SevenNet-l3i5 (machine-learned potential) predicts that trigonal GeSi$_{3}$Sn$_{2}$ (P3m1) has an elastic stiffness constant C$_{44}$ of 25.72 GPa.
MACE-MPA-0 (machine-learned potential) gives Na2TeO3 (P-3) an elastic stiffness constant C$_{44}$ of 7.50 GPa, a maximum zone-centre vibrational frequency of the computational cell of 713.5 1/cm, an isotropic Poisson ratio (VRH) of 0.280, an aggregate compressional wave velocity V$_{P}$ of 3.666 km s⁻¹, a transverse elastic wave velocity in the polycrystal of 2.026 km s⁻¹ and a Debye temperature derived from elastic moduli of 268.2 K.